Calculated properties

Q: What does LAK on r²SCAN geometries give for a Ga atom (bonded to 4 O; 3.51 Å from the defect) at an O vacancy holding two H (charge +2; as one H on metal and a hydroxyl; the missing O was bonded to 1 In, 1 Ga and 1 Zn; nearest metals Zn at 1.9 Å, In at 2.1 Å, Ga at 2.7 Å, Zn at 3.4 Å and Zn at 3.4 Å) in low-density non-crystalline InGaZnO₄ (mass density 5.53 g/cm³) (remark: such values missed their lab check; a learned potential made the glass)?
A: The quadrupole coupling C_Q of ⁷¹Ga is -28.4 MHz.